First-principles data

ZnAlAsSe (R3m), Si on As's site / the study of a defect (r2SCAN, against HSE06's band edges, with one trapped carrier's self-interaction removed) / defect formation energy for a midgap Fermi level, minimized over the allowed atomic chemical potentials 0.87 eV
CuGaTeSe (#24), Sb_Te / the study of a defect (r2SCAN+rVV10, against HSE06's band edges) / defect formation energy for a midgap Fermi level, minimized over the allowed atomic chemical potentials 0.67 eV
diamond cubic Si (Fd-3m), Rh on Si's site / the study of a defect (r2SCAN, against HSE06's band edges) / defect formation energy for a midgap Fermi level, minimized over the allowed atomic chemical potentials 2.20 eV
K2NiF4-type Ca2SiO4 (I4/mmm), interstitial P / the study of a defect (r2SCAN, against HSE06's band edges) / defect formation energy for a midgap Fermi level, minimized over the allowed atomic chemical potentials 6.60 eV / ΔE_f of the interstitial (E_F at mid-gap, μ of the pure element) 6.24 eV
titanium vanadium oxide (TiV₂O₇) (#205), Sc_Ti / the study of a defect (r2SCAN, against HSE06's band edges, with one trapped carrier's self-interaction removed) / defect formation energy for a midgap Fermi level, minimized over the allowed atomic chemical potentials 0.95 eV
yttrium scandium nitride (YSc₂N₃) (#164), Mgᵢ / the study of a defect (r2SCAN, against HSE06's band edges) / defect formation energy for a midgap Fermi level, minimized over the allowed atomic chemical potentials 2.95 eV / ΔE_f of the interstitial (E_F at mid-gap, μ of the pure element) 2.95 eV
MgGeSb2 (I-42d), Ga on Ge's site / the study of a defect (r2SCAN+rVV10, against HSE06's band edges) / defect formation energy for a midgap Fermi level, minimized over the allowed atomic chemical potentials -0.07 eV
zinc-blende GaN (F-43m), interstitial S / the study of a defect (r2SCAN, against HSE06's band edges) / defect formation energy for a midgap Fermi level, minimized over the allowed atomic chemical potentials 7.82 eV / ΔE_f of the interstitial (E_F at mid-gap, μ of the pure element) 6.53 eV